Simulation summary

bismuth oxide bromide [P4/nmm], cell parameters taken from BiOCl by PBE+D3(BJ) (remark: doubtful) -> hole eff. mass (directional harmonic avg.) 1.024 mₑ
orthorhombic perovskite BTO, [100] axis strained uniaxially by +4.5% by LDA -> hole eff. mass (directional harmonic avg.) 1.197 mₑ